Formula  Theory  Remark  Result
gas-phase proton-transfer reaction Ni(CH₃O)Cl + CH₃OH → Ni(CH₃O)₂ + HCl  PW6B95-D3(BJ)//ωB97X-D3(BJ)  the same calculation in ωB97M-V missed its lab check on transition metals' reaction enthalpies  ΔH of reaction at 298 K 72.6 kJ/mol
the gas-phase oxidative addition IrH(PF3)3 + SiH2Cl2 → IrH2(SiHCl2)(PF3)3  ωB97M-V//ωB97X-D3(BJ)  this method missed its lab check on transition metals' reaction enthalpies  ΔH of reaction at 298 K -176.2 kJ/mol; reaction free energy ΔG at 100 °C and 1 bar -103.0 kJ/mol; reaction free energy ΔG at 200 °C and 1 bar -82.6 kJ/mol; reaction free energy ΔG at 300 °C and 1 bar -62.4 kJ/mol; reaction free energy ΔG at 400 °C and 1 bar -42.3 kJ/mol
the gas-phase protolysis RuF5 + HCl → RuClF4 + HF  PBE0-D3(BJ)//ωB97X-D3(BJ)  the same calculation in ωB97M-V missed its lab check on transition metals' reaction enthalpies  ΔH of reaction at 298 K -65.3 kJ/mol
the gas-phase ligand exchange Ti(CH3)3I + Al(CH3)3 → Ti(CH3)4 + Al(CH3)2I  PW6B95-D3(BJ)//ωB97X-D3(BJ)  not checked against measurements  ΔH of reaction at 298 K 30.6 kJ/mol